DFT (r2SCAN) predicts that Ga<sub>5</sub>N<sub>2</sub>As<sub>2</sub>Sb (#160) (+1% biaxial strain in the (0001) plane) has an a of 3.790 Å, a c lattice constant of 46.62 Å, a calculated density of 5.568 g/cm3, a ⟨d<sub>NN</sub>⟩ of 2.188 Å, a shortest As nearest-neighbour distance of 2.368 Å and a longest As–neighbour distance in the first coordination sphere of 2.470 Å.

DFT (r2SCAN) gives GaIn<sub>2</sub>P<sub>2</sub>As (#119) (-1.5% biaxial strain in the (001) plane) an a of 4.043 Å, a c lattice constant of 17.82 Å, a calculated density of 4.974 g/cm3, a ⟨d<sub>NN</sub>⟩ of 2.479 Å, a shortest P nearest-neighbour distance of 2.401 Å and a longest P–neighbour distance in the first coordination sphere of 2.539 Å.

r2SCAN+D4 predicts that Al<sub>3</sub>Ga<sub>2</sub>P<sub>4</sub>As (#44) (+2.4% biaxial strain in the (010) plane) (remark: without LO-TO splitting) has a highest phonon wavenumber at q = 0 (without LO–TO splitting) of 459 cm-1.

DFT (LDA) gives GaSBr (#31) (remark: doubtful) an orientationally averaged effective hole mass (harmonic average) of 1.049 m₀.